First-principles data

gas-phase dissociative electron attachment e⁻ + HfMe3 → HfMe2⁻ + CH3 by CCSD(T)//ωB97X-D3(BJ) (remark: not checked against measurements) => thermochemical onset at 0 K 2.53 eV
bixbyite In2O3 (Ia-3), Li on In's site, charge 0, on the In site with 6 O at 2.13 to 2.23 Å, atom: Li with 6 O at 2.10 to 2.24 Å, part of the defect by r2SCAN meta-GGA => QTAIM atomic charge of Li in the ground state 0.88 e
Sb on the Si site at the Si-terminated CoSi2(111)/Si-terminated 3C-SiC(111) coincidence interface, 1.10 nm² of interface per solute atom, surface cell ratio 9:13, relative rotation 13.9°, residual SiC strain 1.5% / 1.5% by RPBE (remark: the same calculation in r2SCAN missed its lab check; an idealized interface, with no sites tried inside the SiC; includes a transfer of charge that parted faces wouldn't have) => Δ(2γ_int) per solute atom in the Rice-Wang model, solute on the SiC fracture surface (negative = embrittling) -2.20 eV
the aqueous cleavage of the Si-Si bond of SiF3-Si(SiH3)3 (a cluster model of silicon) by water, 3 further explicit waters, in pure water, associative path by ωB97M-V/C-PCM//B3LYP-D4 (remark: this method missed its lab check) => ΔG of the product complex vs. separated reactants (25 °C) -68.9 kJ/mol
the third transition state in the aqueous cleavage of the Si-As bond of Si(OH)3-AsH2 (a cluster model of arsenic-doped silicon) by HF2⁻, 3 further explicit waters, etchant at 1 mol/L, associative path; at this point: H transfer by B3LYP-D4/C-PCM => length of the Si–As bond to the leaving group 4.004 Å, magnitude of the imaginary wavenumber 820 1/cm
the gas-phase reaction InCl3(NCMe) → InCl3 + MeCN, NCMe: acetonitrile by a collision-limit estimate on CCSD(T)//PBE0-D3(BJ) (remark: not checked against measurements) => log10 of the upper limit to the high-pressure-limit rate constant (s⁻¹) at 200 °C 7.1, log10 of the upper limit to the high-pressure-limit rate constant (s⁻¹) at 300 °C 8.8, log10 of the upper limit to the high-pressure-limit rate constant (s⁻¹) at 400 °C 10.0
bare (111) surface of Cu2O, ordered monolayer of the phosphonic acid C11H26NO3P (R-PO(OH)2 → RPO3H* + H*, R = 11-aminoundecyl, H* on a surface anion), packing density 4.84 molecules/nm², 3 per supercell by r2SCAN+rVV10 on rev-vdW-DF2 geometries (remark: this kind of calculation missed its lab check; such changes were mostly too negative; a non-stoichiometric surface may be more stable; not every molecule is bonded to the surface; protons moved, so the layer isn't quite the equation's product; includes a rearrangement of the surface) => coating-induced vacuum level shift without band bending -1.61 eV
Y4PtGa12 (Im-3m), r2SCAN structure by LAK + Boltzmann transport with a constant relaxation time (remark: the same calculation in r2SCAN missed its lab check on Hall coefficients for a constant mean free path) => low-field Hall coefficient R0 at T = 295 K 4.59 ×10⁻¹⁰ m³/C